Calculated properties

When a (110)-oriented Sn<sub>2</sub>SiS<sub>4</sub> surface in P2<sub>1</sub>/c (Sn termination above S) is calculated with r²SCAN+rVV10, the scalar surface stress ½ Tr f (positive if tensile) is 0.1 N/m.